{"formula": "zinc-blende GaAs", "case": "C at the Ga position (CGa)", "xc": "r2SCAN with HSE06 band edges", "remark": "this method missed its lab check on levels", "0–0 transition energy for hole capture starting from charge state 0 [eV]": 0.91, "E_rel (h⁺ capture at q = 0) [eV]": 0.13, "⟨ħω⟩ (h⁺ capture, initial q = 0) [meV]": 25, "lower bound to the Huang-Rhys S factor for hole capture at a centre in charge state 0": 5.3, "classical barrier ΔEb for non-radiative hole capture in the 0 charge state [eV]": 1.13, "luminescence band width at 300 K for capture of a hole by the defect with charge 0 [eV]": 0.20}
{"formula": "cubic SrTiO3", "sg": "Pm-3m", "case": "Y on Ti's site", "xc": "DD-RSH-CAM", "remark": "a lower state may be missing; this method missed its lab check on levels", "0–0 transition energy for electron capture starting from charge state 0 [eV]": 3.34, "structural relaxation energy after a defect of charge 0 captures an electron [eV]": 1.38, "mean phonon energy Eph for capture of an electron by the 0 charge state [meV]": 61, "HR factor S, lower limit (e⁻ capture, charge state 0)": 22.6, "classical activation energy for non-radiative electron capture by a centre of charge 0 [eV]": 0.69, "emission peak energy for radiative electron capture in charge state 0 [eV]": 1.96}
{"formula": "2H-WS2", "sg": "P63/mmc", "case": "P on W's site", "xc": "r2SCAN+rVV10 with HSE06 band edges", "remark": "this method missed its lab check on levels", "0–0 transition energy for electron capture starting from charge state 0 [eV]": 1.18, "structural relaxation energy after a defect of charge 0 captures an electron [eV]": 0.02, "luminescence band width at 300 K for capture of an electron by the defect with charge 0 [eV]": 0.08}
{"formula": "rutile TiO2", "sg": "P42/mnm", "case": "interstitial Mo", "xc": "hybrid DFT (HSE06)", "remark": "a lower state may be missing; the guest may have taken a host atom's site; an unsure finite-size correction; this method missed its lab check on levels", "0–0 transition energy for hole capture starting from charge state +5 [eV]": 2.35, "E_rel (h⁺ capture at q = +5) [eV]": 0.87, "⟨ħω⟩ (h⁺ capture, initial q = +5) [meV]": 72, "classical barrier ΔEb for non-radiative hole capture in the +5 charge state [eV]": 0.63, "vertical emission energy for radiative hole capture by the +5 state [eV]": 1.48, "luminescence band width at 300 K for capture of a hole by the defect with charge +5 [eV]": 0.63}
{"formula": "hexagonal BN", "case": "Fe at the B position (FeB)", "xc": "r2SCAN+rVV10 with HSE06 band edges", "remark": "this method missed its lab check on levels", "0–0 transition energy for hole capture starting from charge state -1 [eV]": 3.80, "E_rel (h⁺ capture at q = -1) [eV]": 0.46, "⟨ħω⟩ (h⁺ capture, initial q = -1) [meV]": 115, "classical barrier ΔEb for non-radiative hole capture in the -1 charge state [eV]": 6.07, "luminescence band width at 300 K for capture of a hole by the defect with charge -1 [eV]": 0.55}
{"formula": "InAl7N8", "sg": "Cm", "case": "Mn on Al's site, an ordered alloy, on the 4b site with 4 N neighbours at a mean 1.90 Å", "xc": "DD-RSH-CAM", "remark": "this method missed its lab check on levels", "0–0 transition energy for electron capture starting from charge state 0 [eV]": 3.01, "structural relaxation energy after a defect of charge 0 captures an electron [eV]": 0.87, "mean phonon energy Eph for capture of an electron by the 0 charge state [meV]": 85, "HR factor S, lower limit (e⁻ capture, charge state 0)": 10.1, "classical activation energy for non-radiative electron capture by a centre of charge 0 [eV]": 1.32, "emission peak energy for radiative electron capture in charge state 0 [eV]": 2.14}
{"formula": "GeAsSe", "sg": "Pnna, No. 52", "case": "H in an interstitial position (H_i)", "xc": "r2SCAN+rVV10 with HSE06 band edges", "remark": "a lower state may be missing", "0–0 transition energy for hole capture starting from charge state -1 [eV]": 1.50, "E_rel (h⁺ capture at q = -1) [eV]": 0.53, "luminescence band width at 300 K for capture of a hole by the defect with charge -1 [eV]": 0.40}
{"formula": "corundum-type Ga2O3", "case": "Ti in an interstitial position (Ti_i)", "xc": "hybrid DFT (HSE06)", "remark": "a lower state may be missing; the guest may have taken a host atom's site; a charge may not be stable; this method missed its lab check on levels", "0–0 transition energy for hole capture starting from charge state +3 [eV]": 3.48, "E_rel (h⁺ capture at q = +3) [eV]": 1.90, "vertical emission energy for radiative hole capture by the +3 state [eV]": 1.59, "luminescence band width at 300 K for capture of a hole by the defect with charge +3 [eV]": 0.85}
{"formula": "2H-MoSe2", "case": "Br at the Se position (BrSe)", "xc": "r2SCAN+rVV10 with HSE06 band edges", "remark": "this method missed its lab check on levels", "0–0 transition energy for hole capture starting from charge state 0 [eV]": 1.05, "E_rel (h⁺ capture at q = 0) [eV]": 0.10, "⟨ħω⟩ (h⁺ capture, initial q = 0) [meV]": 26, "lower bound to the Huang-Rhys S factor for hole capture at a centre in charge state 0": 3.8, "classical barrier ΔEb for non-radiative hole capture in the 0 charge state [eV]": 2.24, "luminescence band width at 300 K for capture of a hole by the defect with charge 0 [eV]": 0.18}
{"formula": "3C-SiC", "case": "Al at the C position (AlC)", "xc": "DD-RSH-CAM", "remark": "this method missed its lab check on levels", "0–0 transition energy for hole capture starting from charge state -1 [eV]": 1.94, "E_rel (h⁺ capture at q = -1) [eV]": 0.35, "⟨ħω⟩ (h⁺ capture, initial q = -1) [meV]": 80, "lower bound to the Huang-Rhys S factor for hole capture at a centre in charge state -1": 4.4, "classical barrier ΔEb for non-radiative hole capture in the -1 charge state [eV]": 1.77, "vertical emission energy for radiative hole capture by the -1 state [eV]": 1.58}
{"formula": "C", "sg": "Fd-3m, No. 227", "case": "Al at a substitutional site (AlC)", "xc": "r2SCAN with HSE06 band edges", "remark": "this method missed its lab check on levels", "0–0 transition energy for electron capture starting from charge state 0 [eV]": 4.06, "structural relaxation energy after a defect of charge 0 captures an electron [eV]": 0.12, "mean phonon energy Eph for capture of an electron by the 0 charge state [meV]": 147, "HR factor S, lower limit (e⁻ capture, charge state 0)": 0.8, "classical activation energy for non-radiative electron capture by a centre of charge 0 [eV]": 31.31, "luminescence band width at 300 K for capture of an electron by the defect with charge 0 [eV]": 0.32}
{"formula": "monoclinic As2Se3", "sg": "P21/c", "case": "Br on Se's site, on the 4e site with 2 As neighbours at a mean 2.43 Å", "xc": "hybrid DFT (HSE06)", "remark": "this method missed its lab check on levels", "0–0 transition energy for hole capture starting from charge state 0 [eV]": 1.09, "E_rel (h⁺ capture at q = 0) [eV]": 0.51, "⟨ħω⟩ (h⁺ capture, initial q = 0) [meV]": 11, "lower bound to the Huang-Rhys S factor for hole capture at a centre in charge state 0": 44.9, "classical barrier ΔEb for non-radiative hole capture in the 0 charge state [eV]": 0.16, "vertical emission energy for radiative hole capture by the 0 state [eV]": 0.58}
{"formula": "rhombohedral Bi2Te3", "sg": "R-3m", "case": "interstitial Cr", "xc": "hybrid DFT (HSE06)", "remark": "a lower state may be missing; this method missed its lab check on levels", "0–0 transition energy for hole capture starting from charge state +1 [eV]": 0.46, "E_rel (h⁺ capture at q = +1) [eV]": 0.16, "⟨ħω⟩ (h⁺ capture, initial q = +1) [meV]": 12, "lower bound to the Huang-Rhys S factor for hole capture at a centre in charge state +1": 13.6, "classical barrier ΔEb for non-radiative hole capture in the +1 charge state [eV]": 0.14, "vertical emission energy for radiative hole capture by the +1 state [eV]": 0.30}
{"formula": "trigonal YOF", "case": "S at the F position (SF)", "xc": "r2SCAN with HSE06 band edges", "remark": "this method missed its lab check on levels", "0–0 transition energy for electron capture starting from charge state 0 [eV]": 4.50, "structural relaxation energy after a defect of charge 0 captures an electron [eV]": 1.19, "mean phonon energy Eph for capture of an electron by the 0 charge state [meV]": 52, "HR factor S, lower limit (e⁻ capture, charge state 0)": 23.0, "classical activation energy for non-radiative electron capture by a centre of charge 0 [eV]": 2.29, "luminescence band width at 300 K for capture of an electron by the defect with charge 0 [eV]": 0.67}
{"formula": "GeSi3", "sg": "P-4m2, No. 115", "case": "Ta at the Si position (TaSi), ordered alloy, Wyckoff 2g, site coordination 2 Si + 2 Ge, d_avg = 2.38 Å", "xc": "r2SCAN with HSE06 band edges", "remark": "this method missed its lab check on levels", "0–0 transition energy for electron capture starting from charge state +1 [eV]": 0.57, "structural relaxation energy after a defect of charge +1 captures an electron [eV]": 0.50, "mean phonon energy Eph for capture of an electron by the +1 charge state [meV]": 13, "HR factor S, lower limit (e⁻ capture, charge state +1)": 39.5, "classical activation energy for non-radiative electron capture by a centre of charge +1 [eV]": 0.00}
{"formula": "ZnInGaO4", "sg": "R3m", "case": "vanadium (V, which isn't a vacancy) on Zn's site", "xc": "r2SCAN with HSE06 band edges", "remark": "an unsure finite-size correction; this method missed its lab check on levels", "0–0 transition energy for hole capture starting from charge state +2 [eV]": 1.83, "E_rel (h⁺ capture at q = +2) [eV]": 1.05, "⟨ħω⟩ (h⁺ capture, initial q = +2) [meV]": 67, "lower bound to the Huang-Rhys S factor for hole capture at a centre in charge state +2": 15.7, "classical barrier ΔEb for non-radiative hole capture in the +2 charge state [eV]": 0.15, "luminescence band width at 300 K for capture of a hole by the defect with charge +2 [eV]": 0.67}
{"formula": "alpha-quartz GeO2", "sg": "P3121", "case": "Fe on Ge's site", "xc": "hybrid DFT (HSE06)", "remark": "this method missed its lab check on levels", "0–0 transition energy for electron capture starting from charge state 0 [eV]": 3.40, "structural relaxation energy after a defect of charge 0 captures an electron [eV]": 1.35, "mean phonon energy Eph for capture of an electron by the 0 charge state [meV]": 90, "classical activation energy for non-radiative electron capture by a centre of charge 0 [eV]": 0.78, "emission peak energy for radiative electron capture in charge state 0 [eV]": 2.05, "luminescence band width at 300 K for capture of an electron by the defect with charge 0 [eV]": 0.85}
{"formula": "beta-Si3N4", "case": "Pt in an interstitial position (Pt_i)", "xc": "r2SCAN with HSE06 band edges", "remark": "a lower state may be missing", "0–0 transition energy for electron capture starting from charge state +1 [eV]": 3.88, "structural relaxation energy after a defect of charge +1 captures an electron [eV]": 1.40, "mean phonon energy Eph for capture of an electron by the +1 charge state [meV]": 53, "classical activation energy for non-radiative electron capture by a centre of charge +1 [eV]": 1.10, "luminescence band width at 300 K for capture of an electron by the defect with charge +1 [eV]": 0.73}
{"formula": "alpha-Al2O3", "case": "Ru at the Al position (RuAl)", "xc": "hybrid DFT (HSE06)", "0–0 transition energy for hole capture starting from charge state -1 [eV]": 4.36, "E_rel (h⁺ capture at q = -1) [eV]": 1.07, "⟨ħω⟩ (h⁺ capture, initial q = -1) [meV]": 91, "lower bound to the Huang-Rhys S factor for hole capture at a centre in charge state -1": 11.8, "classical barrier ΔEb for non-radiative hole capture in the -1 charge state [eV]": 2.53, "vertical emission energy for radiative hole capture by the -1 state [eV]": 3.29}
{"formula": "CuAu-ordered GaAlAs2", "sg": "P-4m2", "case": "Zr on Ga's site, an ordered alloy", "xc": "DD-RSH-CAM", "remark": "this method missed its lab check on levels", "0–0 transition energy for hole capture starting from charge state 0 [eV]": 1.27, "E_rel (h⁺ capture at q = 0) [eV]": 0.11, "vertical emission energy for radiative hole capture by the 0 state [eV]": 1.17, "luminescence band width at 300 K for capture of a hole by the defect with charge 0 [eV]": 0.18}
{"formula": "2H-MoS2", "sg": "P63/mmc", "case": "Pb on Mo's site", "xc": "r2SCAN+rVV10 with HSE06 band edges", "0–0 transition energy for hole capture starting from charge state -2 [eV]": 0.96, "E_rel (h⁺ capture at q = -2) [eV]": 0.03, "luminescence band width at 300 K for capture of a hole by the defect with charge -2 [eV]": 0.10}
{"formula": "α-As2Te3", "sg": "C2/m, No. 12", "case": "Sn at the As position (SnAs), at the 4i position with 6 Te nearest neighbours at 2.87 Å on average", "xc": "DD-RSH-CAM", "remark": "a charge may not be stable; this method missed its lab check on levels", "0–0 transition energy for hole capture starting from charge state -1 [eV]": 0.38, "E_rel (h⁺ capture at q = -1) [eV]": 0.08, "vertical emission energy for radiative hole capture by the -1 state [eV]": 0.30, "luminescence band width at 300 K for capture of a hole by the defect with charge -1 [eV]": 0.16}
{"formula": "alpha-quartz SiO2", "sg": "P3221", "case": "Al on Si's site", "xc": "r2SCAN with HSE06 band edges + a polaron self-interaction correction", "remark": "this method missed its lab check on levels", "0–0 transition energy for electron capture starting from charge state 0 [eV]": 5.25, "structural relaxation energy after a defect of charge 0 captures an electron [eV]": 1.41, "mean phonon energy Eph for capture of an electron by the 0 charge state [meV]": 90, "HR factor S, lower limit (e⁻ capture, charge state 0)": 15.6, "classical activation energy for non-radiative electron capture by a centre of charge 0 [eV]": 2.61, "luminescence band width at 300 K for capture of an electron by the defect with charge 0 [eV]": 0.87}
{"formula": "ferroelectric LiNbO3", "sg": "R3c", "case": "Ni on Li's site", "xc": "hybrid DFT (HSE06)", "remark": "a charge may not be stable; this method missed its lab check on levels", "0–0 transition energy for electron capture starting from charge state +2 [eV]": 3.91, "structural relaxation energy after a defect of charge +2 captures an electron [eV]": 1.38, "mean phonon energy Eph for capture of an electron by the +2 charge state [meV]": 73, "HR factor S, lower limit (e⁻ capture, charge state +2)": 18.9, "classical activation energy for non-radiative electron capture by a centre of charge +2 [eV]": 1.15, "emission peak energy for radiative electron capture in charge state +2 [eV]": 2.52}
{"formula": "HfZrO4", "sg": "P21", "case": "Cu on Hf's site, an ordered alloy", "xc": "hybrid DFT (HSE06)", "remark": "this method missed its lab check on levels", "0–0 transition energy for hole capture starting from charge state -3 [eV]": 3.99, "E_rel (h⁺ capture at q = -3) [eV]": 1.64, "⟨ħω⟩ (h⁺ capture, initial q = -3) [meV]": 48, "lower bound to the Huang-Rhys S factor for hole capture at a centre in charge state -3": 34.1, "classical barrier ΔEb for non-radiative hole capture in the -3 charge state [eV]": 0.85, "vertical emission energy for radiative hole capture by the -3 state [eV]": 2.35}
{"formula": "t-ZrO2", "case": "Sn at the Zr position (SnZr)", "xc": "r2SCAN with HSE06 band edges", "0–0 transition energy for hole capture starting from charge state -2 [eV]": 4.12, "E_rel (h⁺ capture at q = -2) [eV]": 1.11, "⟨ħω⟩ (h⁺ capture, initial q = -2) [meV]": 53, "lower bound to the Huang-Rhys S factor for hole capture at a centre in charge state -2": 21.1, "classical barrier ΔEb for non-radiative hole capture in the -2 charge state [eV]": 2.05, "luminescence band width at 300 K for capture of a hole by the defect with charge -2 [eV]": 0.65}
{"formula": "ZrSiO4", "sg": "I41/amd", "case": "As on O's site", "xc": "hybrid DFT (HSE06)", "remark": "not checked against measurements", "0–0 transition energy for hole capture starting from charge state -1 [eV]": 4.16, "E_rel (h⁺ capture at q = -1) [eV]": 0.96, "⟨ħω⟩ (h⁺ capture, initial q = -1) [meV]": 67, "lower bound to the Huang-Rhys S factor for hole capture at a centre in charge state -1": 14.3, "classical barrier ΔEb for non-radiative hole capture in the -1 charge state [eV]": 2.67, "vertical emission energy for radiative hole capture by the -1 state [eV]": 3.20}
{"formula": "2H-WSe2", "sg": "P63/mmc", "case": "P on W's site", "xc": "r2SCAN+rVV10 with HSE06 band edges", "remark": "a less sure level; this method missed its lab check on levels", "0–0 transition energy for electron capture starting from charge state 0 [eV]": 0.97, "structural relaxation energy after a defect of charge 0 captures an electron [eV]": 0.04, "luminescence band width at 300 K for capture of an electron by the defect with charge 0 [eV]": 0.11}
{"formula": "cubic ZnSe", "case": "Si in an interstitial position (Si_i)", "xc": "DD-RSH-CAM", "remark": "a lower state may be missing; a charge may not be stable; this method missed its lab check on levels", "0–0 transition energy for hole capture starting from charge state +1 [eV]": 1.92, "E_rel (h⁺ capture at q = +1) [eV]": 0.90, "⟨ħω⟩ (h⁺ capture, initial q = +1) [meV]": 20, "lower bound to the Huang-Rhys S factor for hole capture at a centre in charge state +1": 46.1, "classical barrier ΔEb for non-radiative hole capture in the +1 charge state [eV]": 0.29, "vertical emission energy for radiative hole capture by the +1 state [eV]": 1.02}
{"formula": "YAG (Y3Al5O12)", "sg": "Ia-3d", "case": "B on Al's site, on the 24d site with 4 O neighbours at a mean 1.77 Å", "xc": "r2SCAN with HSE06 band edges + a polaron self-interaction correction", "remark": "a charge may not be stable", "0–0 transition energy for electron capture starting from charge state +1 [eV]": 4.79, "structural relaxation energy after a defect of charge +1 captures an electron [eV]": 1.60, "mean phonon energy Eph for capture of an electron by the +1 charge state [meV]": 76, "HR factor S, lower limit (e⁻ capture, charge state +1)": 21.0, "classical activation energy for non-radiative electron capture by a centre of charge +1 [eV]": 1.59, "luminescence band width at 300 K for capture of an electron by the defect with charge +1 [eV]": 0.87}
{"formula": "cristobalite-like GeSe2", "sg": "I-42d, No. 122", "case": "Sb at the Ge position (SbGe)", "xc": "DD-RSH-CAM", "remark": "a charge may not be stable; this method missed its lab check on levels", "0–0 transition energy for electron capture starting from charge state +1 [eV]": 1.44, "structural relaxation energy after a defect of charge +1 captures an electron [eV]": 0.64, "mean phonon energy Eph for capture of an electron by the +1 charge state [meV]": 23, "HR factor S, lower limit (e⁻ capture, charge state +1)": 27.5, "classical activation energy for non-radiative electron capture by a centre of charge +1 [eV]": 0.25, "emission peak energy for radiative electron capture in charge state +1 [eV]": 0.80}
{"formula": "B3 AlAs", "case": "Ba at the Al position (BaAl)", "xc": "r2SCAN with HSE06 band edges", "remark": "this method missed its lab check on levels", "0–0 transition energy for hole capture starting from charge state -1 [eV]": 1.24, "E_rel (h⁺ capture at q = -1) [eV]": 0.26, "⟨ħω⟩ (h⁺ capture, initial q = -1) [meV]": 28, "lower bound to the Huang-Rhys S factor for hole capture at a centre in charge state -1": 9.1, "classical barrier ΔEb for non-radiative hole capture in the -1 charge state [eV]": 0.95, "luminescence band width at 300 K for capture of a hole by the defect with charge -1 [eV]": 0.28}